DFT results

With harmonic transition-state theory on RPBE//rev-vdW-DF2, we obtain for the reaction SiCl4* → SiCl3* + Cl* on Ni/Si-terminated NiSi(111) precovered with 6.9 Cl per nm² (1.16 nm² cell) (remark: the saddle has no imaginary mode on a rigid slab; the saddle is mainly another motion than the bond's breaking; may be too fast, as any rise to the separated fragments isn't counted) a log10(reaction probability per collision from the gas) at 300 °C, site blocking by the layer ignored of -32.1.
Calculations on a recoiling As atom in AlAs in F-43m (bonded to 4 Al, 144-atom cell at 0 K, kicked along [0.32 -0.48 1], 26° from pointing at a bonded neighbour, on a line that passes 1.1 Å from the Al atom 2.2 Å ahead, one trajectory after a recoil of 18.8 eV) with RPBE on r2SCAN geometries (remark: not checked against measurements) yield a trajectory maximum of E_pot − E_pot(perfect crystal) of 13.83 eV.
Calculations on a complex of a F-for-O substitution and a Zr-for-Y substitution in cubic yttria (charge +1, spin 1/2, on the Y site with 6 O at a mean 2.28 Å, about C1 symmetry, nucleus: F with 3 Y at 2.29 to 2.42 Å, part of the defect, 2.81 Å from the atom with the most spin) with HSE06 yield a Voronoi spin population of the atom of 0.021 electrons, a s-orbital spin population in the atom's PAW sphere of 0.001 electrons and a site-projected net spin of p character (PAW sphere) of 0.005 electrons.
With RPBE//rev-vdW-DF2, we obtain for the reaction 3 Hf(N(CH3)2)3Cp(g) + 4 (CH3)2NNH2(g) → Hf3N4(s) + 3 CpH(g) + 3 HN(CH3)2(g) + CH3NCH2(g) + 9/2 C2H4(g) + 9 HCN(g) + 15 H2(g) (remark: this method missed its lab check, putting depositions too far uphill) a reaction energy without zero-point or thermal corrections of 13.37 eV, a Δ_rG at 200 °C, p_i = 1 bar for every gas of -10.06 eV, a Δ_rG at 300 °C, p_i = 1 bar for every gas of -14.02 eV and a Δ_rG at 400 °C, p_i = 1 bar for every gas of -17.99 eV.